First-principles data

Cd4SnSTe2Se2 (#12)
functional: r2SCAN
density of states within about 0.4 eV of the Fermi level: 0.119 states/eV per atom

Y2RhPd (#139)
functional: PBEsol
density of states within about 0.4 eV of the Fermi level: 0.529 states/eV per atom
shear modulus (Hill average): 37.78 GPa
Young's modulus (Hill average): 101.7 GPa
Poisson's ratio (Hill average): 0.346
longitudinal speed of sound in a polycrystal: 4.476 km/s
transverse speed of sound in a polycrystal: 2.171 km/s